DFT results

* ScGaO<sub>3</sub> [C2/c]: DFT (PBEsol) volume 11.7 Å³/atom
* ZrAu<sub>2</sub>Al [P6<sub>3</sub>/mmc], -0.8% (0001) biaxial strain: HSE06 hybrid DFT calculated band gap 0.00 eV